## CaSbS2F (P4/nmm)
rev-vdW-DF2 results
cell volume per atom: 20.3 Å³ per atom

## TaRu4Au (F-43m, no. 216)
LDA results
cell volume per atom: 14.8 Å³ per atom